According to HSE06, a substitutional Y impurity at the Ti site complexed with a substitutional Mg impurity at the Ti site in anatase TiO2 (ground-state structure at each charge state q) (remark: an unsure charge correction; the pair may not be bound; not checked against measurements) has an E_f(strained) − E_f(unstrained) for q = -3 at E_F = E_VBM, hydrostatic ΔV/V_0 = +1.5% of -397 meV, a strain-induced shift in formation energy under +2% in-plane biaxial strain on (001), q = -3, E_F = E_VBM of -751 meV and a formation energy at +1% strain under [100] uniaxial stress relative to the unstrained crystal, charge state -3, energetically most favourable orientation, Fermi level at the valence band maximum of -151 meV.